DFT results

At the DFT-PBE level, the (010) facet of VW (Cmmm, #65) (6.6 Å thick) (remark: doubtful: it includes the strain energy of another functional's geometry) shows a surface energy of 2.9 J/m^2.

According to rigid-ion Morse (force field), the (001) facet of rock-salt CaO (14.3 Å thick) has a surface energy of 0.8 J/m^2. As measured, CaO (Fm-3m) has a mean surface energy of 1.31 J/m² (heat of solution).

According to DFT (LDA), the (100) surface of Pd2SnGe (Pmn21) (3.6 Å film) has a surface energy of 1.2 J/m^2.

According to DFT-PBE, the (11-20) facet of SrGeMoO6 (P312, #149) (7.7 Å thick) has a surface energy of 0.7 J/m^2.

According to PBE+D3(BJ), the (11-20) surface of In3PAsSb (P3m1) (4.4 Å film) (remark: doubtful: it includes the strain energy of another functional's geometry) has a surface energy of 0.5 J/m^2.

At the DFT-PBE level, the (110) facet of fluorite-type NiSi2 (9.5 Å thick) (remark: doubtful: it includes the strain energy of another functional's geometry) shows a surface energy of 1.1 J/m^2.

At the DFT-r2SCAN level, the (11-20) facet of LiBC (P63/mmc, #194) (6.9 Å thick) (remark: doubtful: it includes the strain energy of another functional's geometry) shows a surface energy of 2.9 J/m^2.

At the PET-MAD-S 1.6 (machine-learned potential) level, the (11-20) facet of Pb3Sn2S4Se (R3m, #160) (6.4 Å thick) shows a surface energy of 0.5 J/m^2.

At the DFT-r2SCAN level, the (001) facet of RuPtGeSi (P21, #4) (9.9 Å thick) shows a surface energy of 1.6 J/m^2.

At the DFT-r2SCAN level, the (001) surface of rock-salt HfN (Fm-3m) (13.5 Å film) shows a surface energy of 1.6 J/m^2.

At the PET-OMAD-S (machine-learned potential) level, the (010) facet of VWSi4 (Cmmm, #65) (3.9 Å thick) shows a surface energy of 2.4 J/m^2.

According to DFT (LDA), the (010) facet of Cd3HgTe4 (Cm, #8) (11.5 Å thick) (remark: doubtful: it includes the strain energy of another functional's geometry) has a surface energy of 0.3 J/m^2.

At the SevenNet-l3i5 (machine-learned potential) level, the (110) facet of AuPt (P4/mmm, #123) (11.9 Å thick) shows a surface energy of 1.3 J/m^2.

According to PET-OMAD-S (machine-learned potential), the (11-20) facet of InAlPSb (R3m, #160) (6.3 Å thick) has a surface energy of 0.5 J/m^2.

According to DFT-PBE, the (001) facet of InCl (Cmcm, #63) (6.8 Å thick) has a surface energy of 0.1 J/m^2.

According to DFT-PBE, the (100) facet of ScCu2PS2 (I4/mmm, #139) (7.3 Å thick) (remark: doubtful: it includes the strain energy of another functional's geometry) has a surface energy of 0.6 J/m^2.

At the r2SCAN+D3(BJ) level, the (110) surface of LuAuSn (F-43m) (4.6 Å film) (remark: doubtful: it includes the strain energy of another functional's geometry) shows a surface energy of 1.4 J/m^2.

At the PET-MAD-S 1.6 (machine-learned potential) level, the (010) facet of YSc5N6 (Cmmm, #65) (13.6 Å thick) shows a surface energy of 1.6 J/m^2.

At the optB88-vdW level, the (0001) facet of α-Rh2O3 (4.6 Å thick) shows a surface energy of 1.5 J/m^2.

According to DFT-PBE, the (0001) facet of hexagonal La2O3 (P-3m1, #164) (6.0 Å thick) has a surface energy of 0.7 J/m^2.

At the PET-OMat-S (machine-learned potential) level, the (11-20) facet of ZnSiN2 (R3m, #160) (9.2 Å thick) shows a surface energy of 1.0 J/m^2.

At the revPBE level, the (11-20) facet of ferroelectric LiTaO3 (10.4 Å thick) (remark: doubtful: it includes the strain energy of another functional's geometry) shows a surface energy of 1.1 J/m^2.

At the DFT-PBE level, the (110) facet of Ba3ZnP2S (P4/mmm, #123) (16.5 Å thick) shows a surface energy of 0.3 J/m^2.

According to PET-OMat-S (machine-learned potential), the (010) facet of TaNbAsP (Imm2, #44) (5.2 Å thick) has a surface energy of 2.4 J/m^2.

According to DFT (LDA), the (111) facet of L12 AlFe3 (6.2 Å thick) (remark: doubtful: it includes the strain energy of another functional's geometry) has a surface energy of 2.5 J/m^2.

At the PET-OMat-S (machine-learned potential) level, the (010) surface of Ni2AuAg (C2/m) (5.5 Å film) shows a surface energy of 1.2 J/m^2.

At the PET-OMat-S (machine-learned potential) level, the (001) facet of YB12 (Fm-3m, #225) (7.5 Å thick) shows a surface energy of 3.3 J/m^2.

According to optB86b-vdW, the (100) surface of TiAg (P4/nmm) (8.5 Å film) (remark: doubtful: it includes the strain energy of another functional's geometry) has a surface energy of 1.9 J/m^2.

At the DFT-PBE level, the (001) surface of Sc3Ga2N5 (C2/m) (19.7 Å film) (remark: doubtful: it includes the strain energy of another functional's geometry) shows a surface energy of 1.8 J/m^2.

According to WC, the (100) facet of PtCu2 (I4/mmm, #139) (6.9 Å thick) (remark: doubtful: it includes the strain energy of another functional's geometry) has a surface energy of 2.1 J/m^2.

At the DFT-r2SCAN level, the (100) surface of Pb6S3SeTe2 (C2/m) (13.2 Å film) (remark: doubtful: it includes the strain energy of another functional's geometry) shows a surface energy of 0.3 J/m^2.

At the PET-OMat-S (machine-learned potential) level, the (100) surface of TaNbN2 (Amm2) (10.3 Å film) shows a surface energy of 2.7 J/m^2.